We ran r2SCAN+rVV10 on NpBi [Fm-3m] and found that its interband ε2 (3 eV) is 11 and its interband ε2 (5 eV) is 12. When Ni8SbP2 [C2/m] is calculated with r2SCAN, the interband ε2 (0.5 eV) is 58, the interband ε2 (0.75 eV) is 46, the interband ε2 (1 eV) is 34, the interband ε2 (1.25 eV) is 26, the interband ε2 (1.5 eV) is 22 and the interband ε2 (2 eV) is 16.